Computed values

the gas-phase insertion MoCl4 + SiH2 → Mo(SiH2Cl)Cl3 / ωB97X-D3(BJ) / product Mo-Cl distance for the bond that was broken 3.64 Å / Mayer bond order of the broken Mo-Cl bond in the product 0.05 / r_Mo–Si (new bond, product geometry) 2.45 Å / BO_Mayer(Mo–Si) of the new bond in the product 1.02 / r_Si–Cl (new bond, product geometry) 2.06 Å / BO_Mayer(Si–Cl) of the new bond in the product 1.11